Simulation summary

Al4NP2As (Pmm2), +1% uniaxial strain along [001] by DFT (r2SCAN) -> longest distance from As to its first shell of neighbours 2.396 Å
ordered In₀.₅Al₀.₅P₀.₅As₀.₅ (No. 25), uniaxial strain ∥ [001]: -1.5% by hybrid DFT (HSE06) -> longest distance from As to its first shell of neighbours 2.603 Å, mean transverse strain 0.512 %